DFT results

Formula & Symmetry & Functional & σ_abs/V for a small spherical nanoparticle in water at λ = 400–700 nm [μm²/μm³] & σ_abs/V for a small spherical nanoparticle in water at λ = 700–1350 nm [μm²/μm³] \\
\hline
AgTaS3 & Cmcm & r²SCAN & 5.4 & 1.5 \\